First-principles data

orthorhombic Ta3Ti2W [Cmmm] / PBEsol+DMFT / largest lasting moment of a d shell in the paramagnet: 0.192 μB / largest instantaneous moment of a d shell: 1.628 μB / mass enhancement of the quasiparticles: 1.096
rhombohedral HgMg4STe4 [R3m] / PBEsol / elastic Debye temperature: 178.7 K
Sr3CaMg6Ga2 [R3m] / PBEsol / longitudinal speed of sound in a polycrystal: 4.375 km/s / transverse speed of sound in a polycrystal: 2.551 km/s / elastic Debye temperature: 280.4 K
orthorhombic B3N2P [Imm2] / BLYP / transverse speed of sound in a polycrystal: 8.668 km/s / elastic Debye temperature: 1407 K
RuPt2NiAl4 [Cmmm] / HSE06 / density of states within about 0.2 eV of the Fermi level: 0.235 states/eV per atom
tetragonal Ga2V2Y [I4/mmm], under 10 GPa pressure / HISS / density of states within about 0.2 eV of the Fermi level: 0.652 states/eV per atom
monoclinic Ag2NiO4Pd [P2/m], under biaxial strain of -1% in the (001) plane / PBE0 / calculated smallest direct gap: 2.537 eV / energy relative to the unstrained cell: 1.618 meV/atom / mean in-plane stress, positive in tension: -2.032 GPa
orthorhombic Mg2Se4TeZn3 [Imm2] / PBEsol / calculated band gap: 1.2 eV
cubic PdScSnZn [F-43m] / r2SCAN+SOC / density of states within about 0.2 eV of the Fermi level: 0.410 states/eV per atom / mean Fermi velocity: 6.718 10⁵ m/s
monoclinic La4OSe [Cm] / SCAN+rVV10 / density of states within about 0.4 eV of the Fermi level: 1.051 states/eV per atom
Ti6AlInN2 [Fm-3m] / LAK / volume: 15 Å³/atom
cubic Ba2O6SrW [Fm-3m], at the lattice parameters of Ba2SrSeO6 / r²SCAN / lowest optical phonon at the zone centre (negative if imaginary): -159.2 cm⁻¹ / mean electronic relative permittivity: 4.185 / long-wavelength refractive index (mean over directions): 2.046 / birefringence (extraordinary less ordinary index): 0.000
rhombohedral MoO6Zn3 [R-3] / PBEsol / lowest optical phonon at the zone centre (negative if imaginary): -111.7 cm⁻¹ / mean electronic relative permittivity: 7.044 / long-wavelength refractive index (mean over directions): 2.654
ScGa2AlN4 [P3m1], -1.5% biaxial strain in the (0001) plane / PBEsol / calculated band gap: 2.6 eV
V3Pd2 [I4/mmm] / rev-vdW-DF2 / density of states within about 0.2 eV of the Fermi level: 0.901 states/eV per atom
cubic OZr / PBEsol (remark: without LO-TO splitting) / highest zone-center phonon frequency: 404 cm-1
cubic LiNiScSi [F-43m] / PBEsol / mean electron effective mass: 0.93 m_e
orthorhombic ordered In0.5Ga0.5P [Cmmm], under 6 GPa pressure / B1WC / calculated band gap: 1.9 eV; vs experiment: In0.5Ga0.5P (phase not stated) at ambient pressure: band gap 1.8 eV
NaAuTe [F-43m] / r²SCAN / calculated band gap: 0.0 eV
rhombohedral Au3KNa2PSb [R3m] / r²SCAN (remark: without LO-TO splitting) / highest zone-center phonon frequency: 329 cm-1
tetragonal PbTe2 [I4/mcm] / r²SCAN / density of states within about 0.2 eV of the Fermi level: 0.057 states/eV per atom
monoclinic La3O10Pd4Y [Pm] / WC (remark: doubtful: it includes the strain energy of another functional's geometry) / energy of mixing from La2Pd2O5 and Y2Pd2O5 in the P42/m structure: 5.375 meV/atom
rhombohedral Cu8F6S [R-3] / B3LYP+SOC (remark: doubtful: it relaxed to a cell whose proportions differ from the given one's by over 8%) / calculated smallest direct gap: 2.022 eV
rhombohedral MgSe [R3m], [1-100] axis strained uniaxially by -0.8% / PET-MAD-S 1.6+D3(BJ) (machine-learned potential) (remark: without LO-TO splitting) / highest zone-center phonon frequency: 325 cm-1